First-principles data

[r²SCAN-D4//ωB97X-D3(BJ)] pre-reaction complex of the gas-phase oxygen-atom transfer RhCl(PF₃)₂ + N₂O → RhOCl(PF₃)₂ + N₂, spin singlet (remark: not checked against measurements): relative enthalpy at 298 K (vs. separated reactants) = -48.9 kJ/mol
[LAK on r²SCAN geometries] amorphous oxide of In and Ga in the atomic ratio 2:1, O atom (bonded to 3 In and 1 Ga; 2.97 Å from the defect) at an O vacancy (charge +2; the missing O was bonded to 2 In and 1 Ga; nearest metals Ga at 2.0 Å, In at 2.0 Å, In at 2.5 Å, In at 3.4 Å and In at 3.4 Å) (remark: such values missed their lab check; a learned potential made the glass): NQCC C_Q for ¹⁷O = 2.40 MHz
[r2SCAN] wurtzite GaN, phosphorus on the nitrogen site paired with an interstitial beryllium atom, in the q = +2 charge state: Q_Ga (Bader, single atom at r = 3.0 Å from the defect centre) = 1.46 e, average Bader charge of 2 Ga atoms 3.4 Å from the defect center = 1.59 e, Q_Ga (Bader, single atom at r = 3.5 Å from the defect centre) = 1.47 e, Q_N (Bader, single atom at r = 4.2 Å from the defect centre) = -1.60 e
[ωB97M-V/SMD//B3LYP-D4 with 12 explicit outer waters] formation of [Ni(C₂H₈N₂)₃]²⁺ from [Ni(C₂H₈N₂)₂(H₂O)₂]²⁺ and C₂H₈N₂ with release of 2 H₂O in aqueous solution, ligand, in any protonation state: ethylenediamine (remark: this method missed its lab check; the method's mean absolute error on like measurements is 2.5 log units; a structure keeps a stray imaginary mode): log K for binding at 25 °C = 4.6, ΔG° of reaction at 25 °C = -26.4 kJ/mol
[LDA] perovskite-phase BaZrO₃ with Nb occupying 1 of the Zr sites and N occupying 1 of the O sites in 8 formula units, 0 K clamped monodomain response, lowest-energy atomic arrangement found, zero-stress geometry in P4, axes a_pc ≤ b_pc ≤ c_pc (remark: not checked against measurements): relative permittivity ε_r in the b direction from the D–E chord between ±1 MV/cm = 58.8, induced polarization ΔP along b at E = 1 MV/cm = 5.12 μC cm⁻², energy storage density at 1 MV/cm along b = 2.52 J/cm³
[r²SCAN+rVV10] slab model of the monoclinic HfO₂ (111) surface (P21/c, free-standing, 6 cation layers), adsorbate-free, 2 Al substituted for Hf and 1 O removed per 49 Å² cell, Al at the film center (remark: not checked against measurements): mean Δ bond vector, doped vs undoped, cation layer 1 from the surface, symmetrized over both faces = 0.04 Å, mean Δ bond vector, doped vs undoped, cation layer 2 from the surface, symmetrized over both faces = 0.14 Å, mean Δ bond vector, doped vs undoped, cation layer 3 from the surface, symmetrized over both faces = 0.27 Å
[r2SCAN] a-InGaZnO (In:Ga:Zn = 4:1:1), Ga atom (bonded to 4 O; 3.56 Å from the defect) at an O vacancy holding one H (charge +1; as H on metal; the missing O was bonded to 2 In, 1 Ga and 1 Zn; nearest metals Ga at 1.6 Å, Zn at 2.1 Å, In at 2.4 Å, In at 2.5 Å and Ga at 3.2 Å) (remark: not checked against measurements; a learned potential made the glass; without the cell's charged background, about 0.2 eV higher per unit of positive charge; with the core hole its sign may differ): Ga 1s XPS binding energy shift (initial-state approximation) referenced to the mean of all Ga sites in the defect-free film = -0.23 eV, initial-state Ga 1s core-level shift (CLS) from the same atom's binding energy in the pristine structure = -0.04 eV
[HSE06] diamond (C), substitutional vanadium atom, charge 0, spin 1/2, about D2d symmetry, nucleus: C with 4 C at 1.53 to 1.55 Å, 4.37 Å from the atom with the most spin, mean of 8 alike: isotropic ¹³C hyperfine coupling constant = 0.72 MHz, ¹³C anisotropic hyperfine parameter b (A∥ = a + 2b) = 0.23 MHz, integrated spin magnetization in the atom's Voronoi volume = 0.000 electrons
[HSE06 ΔSCF on r²SCAN geometries] amorphous InGaZnO4 (cooled at 3 K/ps), In atom (neighbours O at 2.02, 2.02, 2.07 and 2.16 Å; nearest metal Ga at 2.99 Å; 2.36 Å from the defect) at an O vacancy (charge +2; the missing O was bonded to 2 In, 1 Ga and 1 Zn; nearest metals Zn at 2.3 Å, Ga at 2.3 Å, In at 2.4 Å, In at 2.4 Å and Zn at 3.7 Å) (remark: not checked against measurements; a learned potential made the glass; without the cell's charged background, about 0.2 eV higher per unit of positive charge): In 3d BE shift vs. mean In BE of the defect-free film = 0.31 eV
[PBEsol on HSE06 geometries] beta-Ga₂O₃ (C2/m), beryllium on the gallium site paired with lithium on the gallium site, charge 0, spin 1/2, on the Ga site with 4 O at a mean 1.84 Å and the Ga site with 4 O at a mean 1.84 Å, about C1 symmetry, nucleus: Ga with 6 O at 1.94 to 2.09 Å, 3.23 Å from the atom with the most spin (remark: the isotropic part lacks core polarization): A_iso(⁶⁹Ga) = -20.5 MHz, Ga-69 dipolar hyperfine constant A_dip (A∥ = A_iso + 2A_dip) = 0.33 MHz
[PBEsol on rescaled r²SCAN geometries] CoAl (Pm-3m), interstitial Br, most stable site, Br next to 4 Co and 2 Al, Br taken from HBr with release of H2 (remark: not checked against measurements; run without spin, though r2SCAN would give the crystal moments; the small cell strains the interstitial, raising its energy): solution energy E_sol excluding zero-point energy = 9.76 eV, heat of solution with the ZPE correction calculated in r2SCAN = 9.78 eV
[harmonic transition-state theory on RPBE//rev-vdW-DF2] Ru(cyclo[CH₂CHCHCHCHCH])* → Ru* + cyclo[CH₂CHCHCHCHCH]* on the Ru(101̄5) surface bearing 11.8 O per nm², in-plane cell area 1.35 nm² (remark: the layer rearranges into a higher form than its reference, and a lower one may exist; the barrier may be too high, as the path starts above the reactants' lowest state; the search may have missed a lower arrangement of the layer; a lower path may have been missed; only an estimate, as no saddle converged): log10(k_1/s⁻¹), forward step, T = 200 °C = -2.3, log10(k_1/s⁻¹), forward step, T = 300 °C = 0.3, log10(k_1/s⁻¹), forward step, T = 400 °C = 2.2
[ωB97X-D3(BJ)] gaseous MgCp2(OH2), name: aquabis(cyclopentadienyl)magnesium: Hirshfeld charge on Mg = 0.48 e, least positive Hirshfeld charge on one cyclopentadienyl ligand = -0.33 e, most positive Hirshfeld charge on one cyclopentadienyl ligand = -0.32 e, HPA charge on the aquo ligand = 0.17 e
[r²SCAN with a full core hole] amorphous oxide of Ga and Zn in the atomic ratio 5:1, O atom (of a hydroxyl; neighbours Ga at 1.85 Å (which has 4 O), Zn at 2.12 Å (4 O); H at 0.982 Å; 0.98 Å from the defect) at interstitial H (charge +1; as a hydroxyl; nearest metals Ga at 2.3 Å, Zn at 2.4 Å, Zn at 2.8 Å, Ga at 3.0 Å and Ga at 3.3 Å), 1 eV broadening, energies calibrated against the measured ZnO peak (remark: such values missed their lab check; a learned potential made the glass): rising-edge energy at 0.25 Mb in the O K-edge absorption spectrum = 533.80 eV, intensity-weighted mean energy of the O K-edge absorption (528–548 eV) = 539.33 eV, location of the 1st of 2 maxima in the O K-edge absorption cross-section = 537.7 eV, hν at the 2nd of 2 O K-edge absorption maxima = 539.9 eV
[ωB97X-D3(BJ)] pre-reaction complex of the gas-phase ligand exchange MoI₄ + BCl₃ → MoClI₃ + BCl₂I, spin multiplicity 3: distance between the B and I atoms that become bonded in the reaction = 3.64 Å, MBO of the B–I bond that forms in the reaction = 0.03
[PBEsol ΔSCF on r²SCAN+rVV10 geometries] aminated m-HfO₂(001) with 3.8 bridging NH₂/nm² and 3.8 bridging OH/nm², F atom (bonded to B; accepting an H bond from N, accepting an H bond from O) of intact adsorbed BF3, surface concentration Γ = 0.95 nm⁻² (remark: not checked against measurements; the surface is metastable, as it has a lower form): chemical shift ΔE_b of the fluorine 1s binding energy relative to fluorine bonded to boron in BF₃ vapour = -4.10 eV
[r²SCAN+rVV10] Pca2_1 Hf₀.₅Zr₀.₅O₂ (111) slab in vacuum (6 cation layers), polar axis c, Hf and Zr in alternate planes, with 1 × (OH⁻ added on the positive face and H⁺ added on the negative face), doped with 2 N for O and 1 O vacancy per 45 Å² cell, dopants in the outermost cation layer at the polarization's negative face (remark: not checked against measurements; includes a lasting rearrangement of the host): minimum N–N separation = 3.53 Å, minimum N–oxygen vacancy separation = 2.97 Å, mean change in the vectors of bonds distant from the dopant sites = 0.00 Å
[r2SCAN] O_i near the a-HfO₂/a-In₂O₃ interface, 2.5 Å into amorphous HfO₂ from interface 1, bonded to 2 Hf + 1 O at charge +2 and to 3 Hf at charge -2, E_F at the VBM of amorphous In₂O₃, relative to O₂ molecules (remark: one site in one model; not checked against measurements): formation energy of the +1 charge state = 0.60 eV, formation energy of the 0 charge state = 0.71 eV
[LDA on rescaled PBEsol geometries] Rh (Fm3̄m), step running along the [11̄2] direction on the (110) facet, no reconstruction, monolayer-high, from the (13 11 1̄) vicinal surface with 13.1 Å wide terraces (remark: rough, as it depends on the slab's thickness; such dipoles came out smaller than the few measured ones): dipole moment per step-edge period μ_step (positive for a work function decrease) = 0.003 D
[r2SCAN] Ga-substituted AlN (P63mc, Al-site dopant fraction 2.78%, dopant concentration 1.3×10²¹ cm⁻³), neutral dopants arranged periodically, fixed undoped r2SCAN cell, without spin-orbit interaction (remark: not checked against measurements): CB velocity ratio (doped/undoped, corrected for zone folding, at the E_F expected for 1 e⁻ per dopant) = 1, unfolded CB spectral weight at E_F assuming 1 e⁻ per dopant = 96 %, site-projected CB weight on Ga (at the filling level for 1 electron/dopant) = 5.9 %, contribution of the replaced host atom to the conduction band before doping, at the Fermi level for one electron per dopant = 1.8 %
[rev-vdW-DF2] the reaction CpH* → (Cp)* + H* on Al/Cu-terminated θ-CuAl2(101) (remark: not checked against measurements): ΔE_r (each adsorbed species calculated separately) = -0.37 eV
[DD-r²SCAN] α-quartz SiO₂, boron on the silicon site paired with germanium on the silicon site, spin-polarized, total moment 2 μB at charge state +1 and 1 μB at charge state 0, not the lowest-energy structure but a metastable one at charge state 0 (remark: such values missed their lab check): vertical optical emission energy, conduction band to defect, charge +1 before capture = 6.68 eV, vertical absorption energy for exciting an electron from the defect at charge 0 to the conduction band = 10.53 eV, vertical optical ionization energy, hole to the valence band, initial charge state +1 = 3.90 eV
[r2SCAN] molybdenum silicide (Mo₃Si) (Pm3̄n), Cr₃Si-type, (001)[110] shear, other stress components relaxed: minimum Mo–Si distance at maximum stress among atoms that are neighbors in the unstrained crystal = 2.53 Å, largest separation of initially neighbouring molybdenum and silicon atoms at the highest stress reached = 3.11 Å, minimum Mo–Mo distance at maximum stress among atoms that are neighbors in the unstrained crystal = 2.43 Å, longest Mo–Mo bond length at peak stress (bonds as defined in the unstrained crystal) = 2.61 Å
[CCSD(T)//ωB97X-D3(BJ)] gas-phase dissociative ionization e⁻ + InF3(SMe2) → InF2(SMe2)⁺ + F + 2 e⁻ (remark: not checked against measurements): minimum energy thermochemically required for the reaction at 0 K = 12.04 eV
[r2SCAN] C on Si's site with added H near the interface of nitrided SiO2 on 4H-SiC(11-20), 2.3 Å deep in the 4H-SiC, measured from interface 1 (remark: one site in one model; the passivant doesn't stay bonded at the defect; the same calculation in HSE06 missed its lab check): ε(+1/0) − E_VBM, 4H-SiC = 1.32 eV, ε(0/-1) − E_VBM, 4H-SiC = 2.11 eV
[r2SCAN] a-InGaZnO (In:Ga:Zn = 2:1:3), Zn atom (bonded to 5 O at 1.95 to 2.16 Å), sample 4, generated by quenching, no defect introduced (remark: such values missed their lab check; a learned potential made the glass): ⁶⁷Zn NQCC (C_Q) = 10.0 MHz, η (EFG) = 0.10
[r2SCAN] a-InGaZnO (In:Ga:Zn = 1:3:6), Zn atom (bonded to 3 O; to 4 O without the defect; 2.32 Å from the defect) at interstitial H (charge -1; as a hydroxyl; nearest metals Zn at 2.3 Å, Zn at 2.3 Å, Zn at 2.6 Å, Zn at 2.7 Å and In at 2.8 Å) (remark: such values missed their lab check; a learned potential made the glass; metals trap two of the electrons, and in HSE06 such forms are almost never as stable as charge +1): ⁶⁷Zn NQCC (C_Q) = -14.8 MHz, η (EFG) = 0.47
[RPBE//rev-vdW-DF2] elementary step AlI₃* → AlI₂* + I* on RhAl(110) (Al/Rh termination) precovered with 4.9 I nm⁻², in-plane cell area 1.01 nm² (remark: an adsorbed state may be short-lived; the barrier may be too high, as the path starts above the reactants' lowest state; no saddle, and the path may rise further; the reactant is unbound in this method, so this means little): maximum energy along the proposed reaction path, relative to the adsorbed reactant = 0.48 eV
[HSE06] Zn4SeS3 (P-43m), Sn on Se's site, an ordered alloy: nearest-neighbour distance d_NN of Sn (neighbour: Zn), charge -1 = 2.50 Å, distance of the Sn atom from the lattice site, charge -1 = 0.01 Å, nearest-neighbour distance d_NN of Sn (neighbour: Zn), charge -2 = 2.45 Å, distance of the Sn atom from the lattice site, charge -2 = 0.02 Å
[TASK] H_i near the SiO₂/Si₀.₇₅Ge₀.₂₅(110) interface, Si₀.₇₅Ge₀.₂₅ coherently strained to Si, Si₀.₇₅Ge₀.₂₅ side of interface 1, 2.2 Å in, coordinated by 2 Si when charged +1 and by 1 Si when charged -1 (remark: one site in one model; shallow levels aren't counted): energetically favoured charge state with E_F at the top of the Si₀.₇₅Ge₀.₂₅ valence band = 1 e, stable charge q at the Si₀.₇₅Ge₀.₂₅ conduction-band edge Fermi level position = -1 e
[r²SCAN+rVV10 on rev-vdW-DF2 geometries] bare α-Al2O3(1-102), ordered monolayer of the alcohol C18H38O (R-OH → RO* + H*, R = octadecyl, H* on a surface anion) (remark: not checked against measurements; a small difference, which magnifies errors): energy change per molecule added on taking the packing density from 2.74 to 4.11 per nm² (negative if energy is released) = -3.9 eV
[RPBE//rev-vdW-DF2] elementary step SiCl₄* → SiCl₃* + Cl* on the Ni/Si-terminated NiSi(111) surface precovered by 1.9 Me-amd nm⁻², 1.54 nm² cell, Me-amd: N,N'-dimethylacetamidinate (remark: the search may have missed a lower arrangement of the layer; the saddle is mainly another motion than the bond's breaking; the reactant is unbound in this method, so this means little): forward activation barrier from the adsorbed reactant = 0.70 eV